First-principles data

We ran r2SCAN meta-GGA on Ti3TaMn8 [P3m1] and found that its modulus of rigidity is 102 GPa, its Young's modulus (Y) is 224 GPa, its transverse contraction ratio is 0.10, its mass per unit volume is 7.44 g/cm3, its B is 92.3 GPa and its universal anisotropy is 0.03.
When Ba3In2Sn2 [Immm] is calculated with r2SCAN meta-GGA, the modulus of rigidity is 20.0 GPa, the Young's modulus (Y) is 49.5 GPa, the transverse contraction ratio is 0.24, the mass per unit volume is 5.42 g/cm3, the B is 31.2 GPa and the universal anisotropy is 0.33.
When B10PtY2 [Pbam] is calculated with r2SCAN meta-GGA, the modulus of rigidity is 115 GPa, the Young's modulus (Y) is 289 GPa, the transverse contraction ratio is 0.25, the mass per unit volume is 5.95 g/cm3, the B is 197 GPa and the universal anisotropy is 1.3.
When Cu2GaY3 [P4/mmm] is calculated with r2SCAN meta-GGA, the modulus of rigidity is 36.8 GPa, the Young's modulus (Y) is 94.5 GPa, the transverse contraction ratio is 0.28, the mass per unit volume is 5.98 g/cm3, the B is 73.0 GPa and the universal anisotropy is 0.09.
When Au5Cu2Zn [I4/mmm] is calculated with r2SCAN meta-GGA, the modulus of rigidity is 24.1 GPa, the Young's modulus (Y) is 68.5 GPa, the transverse contraction ratio is 0.42, the mass per unit volume is 15.6 g/cm3, the B is 151 GPa and the universal anisotropy is 1.8.
We ran r2SCAN meta-GGA on U2Ti [P6/mmm] and found that its modulus of rigidity is 138 GPa, its Young's modulus (Y) is 311 GPa, its transverse contraction ratio is 0.12, its mass per unit volume is 16 g/cm3, its B is 137 GPa and its universal anisotropy is 0.06. Experimentally, U2Ti (P6/mmm) has a density of 15.22 g/cm³.
We ran r2SCAN meta-GGA on Co6P4Y [P-6m2] and found that its modulus of rigidity is 107 GPa, its Young's modulus (Y) is 271 GPa, its transverse contraction ratio is 0.27, its mass per unit volume is 7.30 g/cm3, its B is 200 GPa and its universal anisotropy is 0.15.
When FeMn11O48P12 [Pm] is calculated with r2SCAN+U, the modulus of rigidity is 35.0 GPa, the Young's modulus (Y) is 85.1 GPa, the transverse contraction ratio is 0.21, the mass per unit volume is 3.61 g/cm3, the B is 49.4 GPa and the universal anisotropy is 4.1.
When CrF6GeMn [Cc] is calculated with r2SCAN+U, the modulus of rigidity is 9.1 GPa, the Young's modulus (Y) is 22.6 GPa, the transverse contraction ratio is 0.25, the mass per unit volume is 3.48 g/cm3, the B is 14.1 GPa and the universal anisotropy is 1.5.
We ran r2SCAN+rVV10 on BiGaSr2Te5 [Cmc2_1] and found that its modulus of rigidity is 17.9 GPa, its Young's modulus (Y) is 46.0 GPa, its transverse contraction ratio is 0.29, its mass per unit volume is 6.03 g/cm3, its B is 35.6 GPa and its universal anisotropy is 1.0.
We ran r2SCAN+U on Cr3MgO9 [Cc] and found that its modulus of rigidity is 20.3 GPa, its Young's modulus (Y) is 47.4 GPa, its transverse contraction ratio is 0.17, its mass per unit volume is 2.71 g/cm3, its B is 22.9 GPa and its universal anisotropy is 0.40.
When Y3NiGa2Al3 [P-62m] is calculated with r2SCAN meta-GGA, the modulus of rigidity is 71.0 GPa, the Young's modulus (Y) is 169 GPa, the transverse contraction ratio is 0.19, the mass per unit volume is 5.18 g/cm3, the B is 91.8 GPa and the universal anisotropy is 0.32.
We ran r2SCAN meta-GGA on Sr2AgAu4Ge3 [P-4m2] and found that its modulus of rigidity is 19.5 GPa, its Young's modulus (Y) is 54.0 GPa, its transverse contraction ratio is 0.39, its mass per unit volume is 9.81 g/cm3, its B is 79.6 GPa and its universal anisotropy is 0.64.
We ran r2SCAN meta-GGA on LaRh4Sr [F-43m] and found that its modulus of rigidity is 44.3 GPa, its Young's modulus (Y) is 120 GPa, its transverse contraction ratio is 0.35, its mass per unit volume is 9.38 g/cm3, its B is 132 GPa and its universal anisotropy is 0.20.
When Ag4InP10 [R3m] is calculated with r2SCAN meta-GGA, the modulus of rigidity is 27.7 GPa, the Young's modulus (Y) is 73.1 GPa, the transverse contraction ratio is 0.32, the mass per unit volume is 4.69 g/cm3, the B is 67.9 GPa and the universal anisotropy is 1.2.
When Zn3Zr [P6_3/mmc] is calculated with r2SCAN meta-GGA, the modulus of rigidity is 42.8 GPa, the Young's modulus (Y) is 114 GPa, the transverse contraction ratio is 0.33, the mass per unit volume is 7.45 g/cm3, the B is 112 GPa and the universal anisotropy is 0.63.